Calculated properties

1. Al in place of one Si atom 1.5 Å below the Si-terminated CoSi2(111) surface: rev-vdW-DF2 vertical position of Al above the clean surface's outermost atoms -1.45 angstrom, deviation of the aluminum atom from the regular lattice position 0.02 angstrom, nearest Al–Co separation 2.36 angstrom, nearest Al–Si separation 2.63 angstrom, q<sub>Bader</sub>(Al) 1.97 e, Δr<sub>max</sub> (host atoms) 0.07 angstrom
2. single Al dopant replacing a host atom 1.2 Å under the Rh(110) surface: rev-vdW-DF2 vertical position of Al above the clean surface's outermost atoms -1.18 angstrom, deviation of the aluminum atom from the regular lattice position 0.02 angstrom, nearest Al–Rh separation 2.58 angstrom, q<sub>Bader</sub>(Al) 1.94 e, Δr<sub>max</sub> (host atoms) 0.05 angstrom
3. Al in place of one Ru atom 0.3 Å below the Ru(10-11) surface: rev-vdW-DF2 vertical position of Al above the clean surface's outermost atoms -0.13 angstrom, deviation of the aluminum atom from the regular lattice position 0.17 angstrom, nearest Al–Ru separation 2.64 angstrom, q<sub>Bader</sub>(Al) 1.46 e, Δr<sub>max</sub> (host atoms) 0.08 angstrom
4. Al in place of one Si atom 0.5 Å below the Si/Ti-terminated C54-TiSi2(131) surface, axes a < b < c: rev-vdW-DF2 vertical position of Al above the clean surface's outermost atoms -0.43 angstrom, deviation of the aluminum atom from the regular lattice position 0.14 angstrom, nearest Al–Si separation 2.55 angstrom, nearest Al–Ti separation 2.67 angstrom, q<sub>Bader</sub>(Al) 0.78 e, Δr<sub>max</sub> (host atoms) 0.17 angstrom
5. NiSi(111) slab with one Al atom substituted at the Ni site 1.7 Å below its Ni/Si-terminated surface, indices refer to a cell with b < a < c: rev-vdW-DF2 (remark: metastable, as a structure with a displaced host atom lies lower) vertical position of Al above the clean surface's outermost atoms -1.49 angstrom, deviation of the aluminum atom from the regular lattice position 0.29 angstrom, nearest Al–Si separation 2.44 angstrom, nearest Al–Ni separation 2.50 angstrom, q<sub>Bader</sub>(Al) 1.74 e, Δr<sub>max</sub> (host atoms) 0.51 angstrom
6. substitutional aluminum impurity on a host site 0.7 Å below the stepped (211) face of iridium: rev-vdW-DF2 vertical position of Al above the clean surface's outermost atoms -0.62 angstrom, deviation of the aluminum atom from the regular lattice position 0.14 angstrom, nearest Al–Ir separation 2.61 angstrom, q<sub>Bader</sub>(Al) 1.92 e, Δr<sub>max</sub> (host atoms) 0.09 angstrom
7. single Al dopant replacing a host atom 4.4 Å under the W(110) surface: rev-vdW-DF2 vertical position of Al above the clean surface's outermost atoms -4.45 angstrom, deviation of the aluminum atom from the regular lattice position 0.03 angstrom, nearest Al–W separation 2.75 angstrom, q<sub>Bader</sub>(Al) 1.40 e, Δr<sub>max</sub> (host atoms) 0.05 angstrom